Relaxed structures from a DFT study of interstitial Be at the Sb core of the 30° Shockley partial in GaSb (F-43m)

They can include metastable forms and reference structures, such as a clean host or a free molecule. Learned potentials proposed many of the starting structures, and made any amorphous part.

The host after the guest has left (288 Ga and 288 Sb atoms), relaxed in r2SCAN:
576
Lattice="23.1983 -21.2788 1.0439 21.9976 21.2788 -0.9209 0 0 17.3492" pbc="T T T"
Sb 13.526 10.179 -0.386
Ga 31.09 11.029 -0.332
Sb 18.614 6.631 -0.201
Sb 26.138 6.609 -0.168
Ga 21.125 7.502 -0.166
Ga 28.633 7.487 -0.226
Sb 28.601 10.137 -0.233
Sb 21.094 10.157 -0.177
Ga 23.601 11.033 -0.172
Ga 16.052 11.05 -0.248
Sb 16.078 13.715 -0.216
Ga 26.102 14.567 -0.166
Ga 26.208 3.957 -0.11
Sb 23.6 13.69 -0.131
Ga 18.602 14.591 -0.14
Sb 26.13 17.222 -0.086
Sb 18.667 17.25 -0.046
Ga 21.188 18.147 -0.016
Sb 14.027 -0.495 0.065
Ga 14.043 -3.158 0.252
Ga 29.065 -3.104 0.262
Sb 31.699 -7.502 0.438
Sb 11.637 -4.234 0.436
Sb 34.235 -3.878 0.435
Ga 11.621 -6.847 0.456
Ga 34.218 -6.563 0.538
Sb 9.098 -7.625 0.61
Ga 6.621 -3.162 0.756
Ga 36.784 -3.039 0.933
Sb 6.652 -0.487 0.946
Ga 4.231 0.468 1.086
Sb 44.62 -0.47 1.238
Ga 42.14 0.441 1.285
Sb 4.589 3.108 1.335
Sb 36.95 -0.394 1.412
Ga 7.146 3.968 1.455
Sb 7.198 6.631 1.521
Ga 37.327 4.055 1.625
Sb 37.361 6.694 1.656
Ga 9.729 7.502 1.699
Sb 12.371 3.043 1.826
Sb 34.843 3.211 1.826
Ga 32.37 7.547 1.793
Sb 32.351 10.182 1.815
Ga 12.265 11.097 1.755
Sb 10.399 -0.71 1.946
Ga 14.877 3.973 1.937
Sb 14.823 6.633 1.86
Sb 29.895 6.619 1.933
Sb 17.321 10.173 1.934
Ga 27.348 11.017 1.945
Ga 29.954 3.965 2.003
Sb 22.382 6.613 2.011
Ga 17.34 7.513 1.952
Ga 24.884 7.489 2.002
Sb 24.849 10.141 1.991
Ga 19.838 11.047 1.989
Sb 19.851 13.706 2.03
Sb 27.341 13.665 1.98
Ga 22.363 14.588 2.049
Sb 32.525 -0.442 2.129
Sb 19.949 3.083 2.056
Sb 27.468 3.075 2.063
Ga 22.45 3.96 2.071
Sb 22.416 17.247 2.142
Ga 24.927 18.137 2.11
Sb 17.634 -0.46 2.23
Sb 25.126 -0.465 2.206
Ga 12.758 0.428 2.173
Ga 20.113 0.433 2.211
Ga 27.62 0.423 2.165
Sb 20.28 -18.171 2.397
Ga 22.787 -17.276 2.377
Sb 20.329 -7.529 2.443
Ga 22.832 -6.65 2.436
Sb 15.28 -4.024 2.431
Sb 22.768 -3.995 2.357
Ga 17.758 -3.115 2.359
Ga 25.272 -3.117 2.369
Sb 22.85 -14.62 2.45
Ga 17.858 -13.712 2.495
Ga 25.366 -13.744 2.477
Sb 17.858 -11.062 2.512
Sb 25.382 -11.083 2.491
Ga 20.357 -10.182 2.472
Sb 27.886 -7.549 2.508
Ga 15.325 -6.676 2.5
Sb 30.355 -3.986 2.476
Ga 32.866 -3.059 2.53
Ga 12.864 -10.253 2.63
Ga 27.902 -10.214 2.558
Sb 12.854 -7.62 2.636
Ga 30.397 -6.646 2.58
Ga 10.361 -3.305 2.551
Sb 32.951 -11.098 2.691
Sb 35.485 -7.503 2.741
Ga 34.819 0.698 2.661
Ga 7.847 -6.774 2.792
Sb 7.874 -4.146 2.833
Ga 8.159 0.397 2.936
Ga 38.018 -6.658 2.985
Sb 38.074 -3.996 3.075
Ga 40.623 -3.133 3.176
Sb 3.153 -0.485 3.295
Ga 0.648 0.44 3.342
Sb 40.894 -0.479 3.422
Ga 38.428 0.393 3.516
Sb 8.472 3 3.583
Sb 38.551 3.084 3.737
Ga 36.118 7.563 3.846
Ga 11.017 3.895 3.923
Sb 11.007 6.581 3.892
Sb 13.528 10.181 3.95
Ga 33.636 4.162 3.986
Sb 33.599 6.769 3.977
Ga 13.526 7.503 4.001
Ga 31.099 11.035 4.01
Sb 16.16 3.091 4.147
Sb 18.61 6.627 4.136
Ga 28.641 7.5 4.108
Sb 28.604 10.148 4.103
Ga 16.051 11.058 4.091
Sb 16.07 13.724 4.125
Sb 31.217 3.083 4.156
Ga 18.672 3.971 4.204
Ga 26.207 3.956 4.227
Sb 26.146 6.61 4.168
Ga 21.121 7.5 4.172
Sb 21.096 10.157 4.158
Ga 23.603 11.035 4.164
Sb 23.612 13.692 4.201
Ga 18.596 14.59 4.203
Ga 26.116 14.574 4.169
Sb 26.166 17.232 4.243
Ga 31.28 0.402 4.308
Sb 23.714 3.075 4.252
Sb 18.653 17.249 4.303
Ga 21.175 18.142 4.327
Sb 13.862 -0.485 4.406
Sb 21.374 -0.457 4.388
Sb 28.809 -0.464 4.388
Ga 16.343 0.445 4.365
Ga 23.866 0.424 4.369
Sb 24.039 -18.174 4.539
Sb 19.012 -3.995 4.538
Ga 21.504 -3.11 4.515
Ga 19.035 -17.276 4.581
Ga 26.572 -17.296 4.573
Sb 19.094 -14.618 4.647
Ga 21.595 -13.731 4.62
Sb 21.607 -11.073 4.64
Ga 24.115 -10.194 4.648
Sb 24.094 -7.537 4.617
Ga 19.074 -6.648 4.612
Sb 26.545 -4.005 4.564
Ga 14.004 -3.142 4.583
Ga 29.052 -3.108 4.607
Sb 26.63 -14.635 4.652
Sb 29.182 -11.113 4.741
Ga 16.608 -10.183 4.691
Sb 16.58 -7.534 4.67
Ga 26.605 -6.661 4.652
Ga 29.169 -13.796 4.759
Sb 14.119 -11.08 4.79
Ga 31.693 -10.188 4.837
Sb 31.704 -7.51 4.773
Ga 11.573 -6.717 4.786
Sb 11.542 -4.072 4.77
Sb 34.252 -3.885 4.768
Ga 34.225 -6.571 4.87
Sb 9.082 -7.601 4.962
Ga 6.691 -3.22 5.019
Ga 36.823 -3.085 5.248
Sb 7.151 -0.614 5.153
Ga 34.902 0.692 5.176
Ga 4.554 0.412 5.458
Sb 44.537 -0.47 5.579
Ga 42.054 0.446 5.647
Sb 37.187 -0.467 5.697
Sb 4.671 3.07 5.689
Ga 7.257 3.804 5.843
Ga 37.353 4.057 5.92
Sb 7.255 6.523 5.886
Sb 37.373 6.695 5.989
Ga 9.751 7.491 6.039
Sb 34.884 3.191 6.075
Ga 12.268 11.097 6.092
Sb 12.317 3.068 6.175
Sb 14.81 6.627 6.199
Ga 32.363 7.566 6.18
Sb 32.346 10.202 6.179
Ga 14.852 3.959 6.279
Ga 29.945 3.975 6.303
Sb 22.379 6.612 6.348
Sb 29.889 6.629 6.274
Ga 17.332 7.504 6.288
Ga 24.882 7.486 6.336
Sb 24.843 10.137 6.329
Sb 17.32 10.166 6.268
Ga 19.837 11.039 6.325
Ga 27.341 11.007 6.285
Sb 27.322 13.653 6.324
Sb 32.749 -0.386 6.41
Ga 12.438 0.422 6.443
Sb 19.943 3.085 6.395
Sb 27.461 3.078 6.403
Ga 22.447 3.958 6.41
Sb 19.856 13.698 6.363
Ga 22.368 14.582 6.38
Ga 24.94 18.135 6.444
Sb 9.887 -0.641 6.467
Sb 17.599 -0.454 6.545
Ga 20.092 0.435 6.534
Ga 27.574 0.424 6.546
Sb 22.429 17.24 6.467
Sb 25.094 -0.468 6.57
Sb 20.269 -18.169 6.734
Ga 22.782 -17.276 6.711
Sb 22.764 -3.997 6.701
Ga 17.739 -3.107 6.69
Ga 25.267 -3.119 6.71
Sb 22.846 -14.618 6.781
Ga 17.864 -13.708 6.828
Ga 25.359 -13.733 6.804
Sb 25.385 -11.073 6.819
Ga 20.358 -10.18 6.811
Sb 20.328 -7.527 6.787
Sb 27.897 -7.532 6.833
Ga 15.31 -6.656 6.836
Ga 22.83 -6.651 6.776
Sb 15.256 -4.002 6.761
Sb 30.381 -3.965 6.806
Sb 17.86 -11.059 6.852
Ga 27.904 -10.196 6.876
Ga 30.414 -6.631 6.911
Ga 10.236 -3.216 6.938
Ga 32.896 -3.021 6.852
Sb 32.956 -11.107 7.028
Ga 12.849 -10.207 6.961
Sb 12.825 -7.562 6.95
Sb 35.481 -7.503 7.082
Ga 7.809 -6.754 7.155
Sb 7.786 -4.122 7.232
Ga 38.012 -6.652 7.335
Sb 38.056 -3.989 7.44
Ga 40.6 -3.119 7.523
Sb 3.146 -0.477 7.529
Ga 0.661 0.453 7.584
Sb 40.783 -0.456 7.806
Ga 38.293 0.48 7.945
Sb 8.562 3.013 8.135
Sb 38.525 3.139 8.085
Sb 11.041 6.633 8.248
Ga 36.116 7.563 8.176
Ga 11.052 3.97 8.316
Ga 33.651 3.998 8.297
Sb 33.635 6.655 8.3
Ga 13.552 7.536 8.347
Sb 13.542 10.204 8.289
Sb 28.601 10.148 8.445
Ga 16.065 11.066 8.427
Ga 31.084 11.065 8.352
Sb 16.143 3.091 8.487
Sb 31.183 3.111 8.482
Ga 18.66 3.967 8.541
Sb 18.603 6.625 8.475
Sb 26.138 6.613 8.509
Ga 21.116 7.496 8.51
Ga 28.633 7.496 8.45
Sb 21.091 10.154 8.499
Ga 23.598 11.031 8.504
Sb 16.086 13.726 8.457
Sb 23.599 13.688 8.545
Ga 18.609 14.597 8.533
Ga 26.1 14.569 8.51
Ga 31.409 0.468 8.554
Sb 23.711 3.075 8.591
Ga 26.207 3.961 8.566
Sb 26.127 17.224 8.601
Sb 18.674 17.254 8.623
Sb 13.75 -0.464 8.681
Sb 21.33 -0.458 8.728
Sb 28.915 -0.456 8.685
Ga 8.927 0.386 8.651
Ga 16.267 0.439 8.656
Ga 23.824 0.422 8.717
Ga 21.197 18.149 8.654
Sb 24.044 -18.168 8.859
Ga 19.034 -17.272 8.922
Ga 26.574 -17.284 8.888
Ga 19.059 -6.644 8.949
Sb 18.99 -3.989 8.874
Sb 26.558 -3.998 8.896
Ga 13.976 -3.108 8.908
Ga 21.487 -3.111 8.851
Ga 29.069 -3.105 8.936
Sb 19.093 -14.615 8.985
Sb 26.63 -14.624 8.961
Ga 29.162 -13.765 9.041
Ga 21.596 -13.731 8.955
Sb 21.613 -11.073 8.974
Ga 16.597 -10.183 9.026
Ga 24.121 -10.191 8.981
Sb 16.563 -7.53 9.004
Sb 24.103 -7.534 8.95
Ga 26.615 -6.656 8.982
Sb 14.1 -11.066 9.12
Sb 29.179 -11.091 9.05
Sb 31.702 -7.509 9.11
Ga 11.559 -6.693 9.123
Sb 11.521 -4.048 9.088
Sb 34.236 -3.881 9.108
Ga 31.696 -10.187 9.169
Ga 34.22 -6.567 9.211
Sb 9.074 -7.58 9.303
Ga 6.61 -3.14 9.454
Ga 36.784 -3.042 9.605
Ga 4.277 0.489 9.745
Sb 6.703 -0.484 9.767
Sb 44.618 -0.464 9.873
Ga 42.139 0.442 9.929
Sb 4.616 3.128 10.021
Sb 36.952 -0.398 10.085
Ga 7.173 4.013 10.155
Sb 7.204 6.666 10.204
Ga 37.329 4.051 10.296
Sb 37.365 6.689 10.325
Ga 9.743 7.512 10.382
Ga 12.271 11.103 10.432
Sb 12.38 3.085 10.532
Sb 34.845 3.207 10.498
Sb 14.829 6.651 10.545
Ga 32.371 7.556 10.466
Sb 32.349 10.196 10.488
Ga 14.881 3.995 10.636
Sb 29.897 6.625 10.608
Ga 17.345 7.521 10.633
Sb 17.324 10.179 10.61
Ga 27.348 11.027 10.623
Sb 19.934 3.083 10.731
Sb 27.47 3.078 10.736
Ga 22.442 3.957 10.746
Ga 29.956 3.97 10.677
Sb 22.377 6.612 10.687
Ga 24.88 7.491 10.678
Sb 24.849 10.145 10.668
Ga 19.839 11.05 10.666
Sb 19.851 13.709 10.706
Sb 27.338 13.679 10.661
Ga 22.361 14.591 10.725
Sb 32.53 -0.442 10.804
Ga 27.625 0.425 10.837
Sb 22.411 17.249 10.818
Ga 24.916 18.151 10.793
Sb 10.191 -0.468 10.905
Sb 25.131 -0.465 10.874
Sb 17.521 -0.449 10.876
Ga 20.034 0.43 10.866
Ga 12.633 0.46 10.908
Ga 22.788 -17.274 11.039
Sb 22.768 -3.995 11.028
Ga 17.717 -3.099 11.027
Ga 25.273 -3.118 11.04
Sb 20.282 -18.172 11.062
Sb 22.852 -14.618 11.113
Ga 25.366 -13.738 11.132
Ga 20.359 -10.182 11.142
Sb 20.331 -7.528 11.113
Ga 22.834 -6.649 11.106
Sb 15.228 -3.989 11.09
Sb 30.36 -3.986 11.149
Ga 17.86 -13.712 11.166
Sb 17.86 -11.061 11.181
Sb 25.384 -11.078 11.153
Ga 27.901 -10.203 11.204
Sb 27.888 -7.541 11.168
Ga 15.296 -6.645 11.169
Ga 10.265 -3.108 11.237
Ga 32.87 -3.059 11.204
Ga 12.841 -10.185 11.299
Sb 12.805 -7.53 11.297
Ga 30.402 -6.646 11.251
Ga 34.824 0.695 11.337
Sb 32.957 -11.09 11.372
Sb 35.489 -7.497 11.417
Ga 7.832 -6.719 11.499
Sb 7.834 -4.076 11.565
Ga 38.022 -6.654 11.66
Sb 38.077 -3.993 11.749
Ga 40.626 -3.13 11.846
Sb 3.078 -0.458 11.914
Ga 0.603 0.448 11.977
Ga 7.973 0.444 11.993
Sb 40.906 -0.476 12.084
Ga 38.438 0.39 12.181
Sb 8.398 3.075 12.332
Sb 38.554 3.08 12.406
Ga 36.119 7.568 12.505
Ga 10.983 3.88 12.624
Sb 10.999 6.574 12.585
Sb 33.603 6.766 12.644
Sb 13.525 10.181 12.63
Ga 33.639 4.16 12.656
Ga 13.52 7.502 12.686
Ga 31.103 11.039 12.685
Sb 16.163 3.089 12.832
Sb 31.219 3.083 12.829
Sb 18.609 6.626 12.816
Sb 26.147 6.611 12.842
Ga 21.119 7.5 12.85
Ga 28.642 7.503 12.782
Sb 21.094 10.157 12.835
Sb 28.606 10.154 12.779
Ga 23.601 11.036 12.841
Ga 16.048 11.058 12.767
Sb 16.069 13.725 12.801
Ga 26.107 14.578 12.848
Sb 23.714 3.074 12.923
Ga 18.673 3.97 12.887
Ga 26.207 3.956 12.899
Sb 23.606 13.693 12.88
Ga 18.593 14.592 12.879
Sb 26.143 17.236 12.933
Sb 21.361 -0.458 13.026
Ga 23.858 0.421 13.024
Ga 31.285 0.402 12.982
Sb 18.647 17.25 12.978
Ga 21.165 18.147 13.001
Sb 13.793 -0.472 13.145
Sb 28.814 -0.464 13.059
Ga 16.289 0.439 13.063
Sb 24.019 -18.166 13.204
Ga 19.037 -17.276 13.249
Ga 26.542 -17.264 13.231
Sb 19.001 -3.992 13.193
Sb 26.548 -4.007 13.233
Ga 21.496 -3.11 13.179
Sb 19.098 -14.619 13.316
Sb 26.614 -14.607 13.312
Ga 21.598 -13.731 13.287
Sb 21.61 -11.073 13.309
Ga 24.118 -10.193 13.315
Sb 16.575 -7.529 13.323
Sb 24.096 -7.537 13.286
Ga 26.608 -6.662 13.32
Ga 19.07 -6.646 13.275
Ga 13.988 -3.122 13.272
Ga 29.054 -3.108 13.279
Ga 29.135 -13.717 13.397
Sb 14.117 -11.072 13.433
Sb 29.169 -11.057 13.4
Ga 16.608 -10.179 13.355
Sb 31.708 -7.499 13.449
Sb 11.491 -3.958 13.448
Sb 34.257 -3.879 13.444
Ga 31.695 -10.174 13.511
Ga 11.543 -6.631 13.475
Ga 34.23 -6.563 13.546
Sb 9.083 -7.592 13.638
Ga 6.649 -3.171 13.788
Ga 36.829 -3.08 13.923
Ga 34.912 0.692 13.852
Sb 6.784 -0.514 14.089
Ga 4.338 0.456 14.098
Sb 44.526 -0.463 14.246
Ga 42.05 0.445 14.319
Sb 37.202 -0.463 14.371
Sb 4.592 3.112 14.353
Ga 7.128 4.01 14.463
Sb 7.194 6.664 14.533
Ga 37.357 4.057 14.588
Sb 34.887 3.191 14.747
Sb 37.375 6.695 14.65
Ga 9.733 7.505 14.714
Ga 32.366 7.554 14.847
Sb 32.353 10.186 14.842
Ga 12.265 11.102 14.77
Sb 12.326 3.025 14.864
Sb 14.807 6.617 14.88
Sb 29.889 6.625 14.945
Sb 17.316 10.163 14.944
Ga 14.852 3.95 14.962
Ga 29.945 3.971 14.975
Sb 22.386 6.615 15.022
Ga 17.328 7.502 14.967
Ga 24.887 7.49 15.01
Sb 24.849 10.143 15.003
Ga 19.833 11.038 15.001
Ga 27.348 11.016 14.96
Sb 19.85 13.696 15.039
Sb 27.333 13.665 14.999
Sb 32.754 -0.383 15.085
Sb 19.957 3.084 15.068
Sb 27.461 3.075 15.076
Ga 22.456 3.961 15.084
Ga 22.36 14.581 15.057
Sb 22.41 17.239 15.145
Ga 24.912 18.143 15.123
Sb 17.65 -0.46 15.19
Sb 25.09 -0.472 15.23
Ga 20.127 0.433 15.187
Ga 27.57 0.421 15.213
Sb 20.262 -18.168 15.407
Ga 22.77 -17.269 15.381
Ga 22.831 -6.654 15.447
Sb 15.272 -4.019 15.42
Sb 22.762 -3.999 15.365
Ga 17.752 -3.113 15.358
Ga 25.266 -3.124 15.38
Ga 12.568 0.408 15.365
Sb 22.841 -14.613 15.455
Ga 17.869 -13.71 15.498
Ga 25.352 -13.722 15.476
Sb 17.862 -11.061 15.517
Sb 25.38 -11.065 15.495
Ga 20.361 -10.183 15.481
Sb 20.328 -7.53 15.451
Sb 27.894 -7.521 15.511
Ga 15.323 -6.671 15.501
Sb 30.381 -3.96 15.481
Ga 32.898 -3.018 15.526
Ga 12.856 -10.228 15.609
Ga 27.896 -10.181 15.555
Sb 12.841 -7.586 15.581
Ga 30.413 -6.625 15.587
Sb 32.953 -11.095 15.707
Ga 10.311 -3.272 15.749
Sb 35.481 -7.498 15.759
Ga 7.829 -6.752 15.832
Sb 7.829 -4.116 15.92
Ga 38.012 -6.65 16.011
Sb 38.056 -3.987 16.118
Ga 40.6 -3.115 16.2
Sb 3.057 -0.466 16.226
Ga 7.948 0.477 16.243
Ga 0.603 0.454 16.284
Sb 10.301 -0.686 16.377
Sb 40.795 -0.453 16.49
Ga 38.302 0.483 16.626
Sb 8.401 3.086 16.629
Sb 38.524 3.144 16.762
Ga 36.121 7.55 16.841
Sb 10.996 6.58 16.918
Ga 10.99 3.892 16.956
Ga 33.651 3.995 16.97
Sb 33.636 6.65 16.973
Ga 13.519 7.501 17.019
Ga 31.404 0.466 17.227
Sb 16.178 3.083 17.158
Sb 31.182 3.109 17.156
Ga 18.68 3.977 17.214
Sb 23.716 3.072 17.265
Sb 21.352 -0.462 17.393
Sb 28.907 -0.456 17.358
Ga 16.466 0.443 17.361
Ga 23.838 0.419 17.386
Sb 24.015 -18.165 17.538
Sb 19.004 -3.999 17.541
Ga 21.498 -3.114 17.522
Ga 19.035 -17.272 17.6
Ga 26.535 -17.266 17.564
Sb 26.61 -14.611 17.645
Ga 21.597 -13.731 17.635
Sb 24.1 -7.535 17.628
Ga 19.067 -6.653 17.619
Sb 26.554 -3.999 17.573
Sb 19.092 -14.613 17.662
Ga 29.133 -13.732 17.738
Sb 21.611 -11.073 17.652
Sb 29.166 -11.068 17.739
Ga 16.603 -10.196 17.696
Ga 24.12 -10.193 17.663
Sb 16.574 -7.545 17.671
Ga 26.613 -6.658 17.666
Sb 14.107 -11.083 17.776
Ga 31.69 -10.179 17.846
